Simulation summary

## pentaniobium trisilicide (Nb5Si3) in Fmmm, no. 69, Au_Nb (11-fold site), 1 in 20
HISS results
electronic DOS in a window of about ±0.4 eV centered on the Fermi energy: 0.292 states/eV per atom

## monoclinic MoAl4 in Cm, Bi-on-Al substitution (site 1 of 7), Bi doping level: 2.08%
r2SCAN+SOC results
electronic DOS in a window of about ±0.4 eV centered on the Fermi energy: 0.268 states/eV per atom

## YbAl2Si2 in P-3m1, neutral Al vacancy, 30-atom cell
HSE06 results
remark: doubtful
electronic DOS in a window of about ±0.4 eV centered on the Fermi energy: 0.282 states/eV per atom

## GaRuScZr in P4mm, no. 99, neutral V_Ru, 32-atom cell
PBEsol results
electronic DOS in a window of about ±0.4 eV centered on the Fermi energy: 0.445 states/eV per atom

## cubic Nb3Ir in Pm-3n, Bi-on-Ir substitution, on 1 of 8 sublattice sites
optB86b-vdW results
electronic DOS in a window of about ±0.4 eV centered on the Fermi energy: 0.844 states/eV per atom

## AuCs2O4Pd in Amm2, no. 38
rev-vdW-DF2 results
electronic DOS in a window of about ±0.4 eV centered on the Fermi energy: 0.548 states/eV per atom

## Al3Cu2PdZr3 in P31m, no. 157, neutral Zr_Cu, 27-atom cell
HSE06 results
electronic DOS in a window of about ±0.4 eV centered on the Fermi energy: 0.468 states/eV per atom

## CuMoZr2 in Fm-3m, no. 225
WC results
electronic DOS in a window of about ±0.4 eV centered on the Fermi energy: 0.732 states/eV per atom

## NbO in Pm-3m, C substituting for O, 1 in 12
HSE06 results
electronic DOS in a window of about ±0.4 eV centered on the Fermi energy: 0.209 states/eV per atom

## Hf4Se6Te4Zr in P3m1, no. 156, neutral Se_i, 45-atom cell
HSE06+D3(BJ) results
electronic DOS in a window of about ±0.4 eV centered on the Fermi energy: 0.096 states/eV per atom

## Hf4SiN3 in P63/mmc, neutral C interstitial, 48-atom cell
WC results
electronic DOS in a window of about ±0.4 eV centered on the Fermi energy: 0.311 states/eV per atom

## Co4CuNi in R3, no. 146, Rh_Co (next to 6 Co, 3 Cu and 3 Ni), 1 in 16
HISS results
remark: doubtful: the cell isn't fully relaxed
electronic DOS in a window of about ±0.4 eV centered on the Fermi energy: 0.262 states/eV per atom
spin polarisation near the Fermi level: -21.15 %
total magnetization of the cell: 33.98 Bohr magnetons
maximum spin magnetic moment on a single atom: 2.029 Bohr magnetons